Computed values

## Ta2PtSe7 (tantalum platinum selenide) [C2/m, No. 12], conduction electrons
r2SCAN + spin-orbit coupling results
remark: The undoped crystal's own electrons and holes change the coefficient by 10 μV/K or more up to 10²⁰ per cm³ at 300 K, up to 10²¹ at 600 K and up to 10²¹ at 900 K, and the second set's often at heavier doping and lower temperature too. Those values hang on the overlap, and on giving electrons and holes the same relaxation time. r2SCAN can close a real gap. HSE06 gives these bands no gap
Seebeck coefficient at 900 K (doping 1e+18 per cm³): -11 μV/K
Seebeck coefficient at 900 K (doping 1e+19 per cm³): -11 μV/K
Seebeck coefficient at 900 K (doping 1e+20 per cm³): -15 μV/K
Seebeck coefficient at 900 K (doping 1e+21 per cm³): -40 μV/K

## MgZn2Te3 [Cc]
r²SCAN results
band gap's slope at 300 K (by vibrations at a fixed lattice): -0.44 meV/K
band gap's zero point shift (by vibrations at a fixed lattice): -58 meV
band gap's shift at 300 K (by vibrations at a fixed lattice): -164 meV

## intermetallic InBi [P4/nmm, No. 129]
r²SCAN results
plasma energy: 3.3 eV
root mean square Fermi speed: 0.69 ×10⁶ m/s
states of both spins at Fermi level: 0.27 per eV per atom
electron phonon coupling lambda: 0.52
transport electron phonon coupling: 0.48
phonon energy below which half of the transport coupling lies: 4.9 meV

## intermetallic Ba4RhAuZn2 [P-6m2, No. 187]
r²SCAN results
highest phonon energy: 21 meV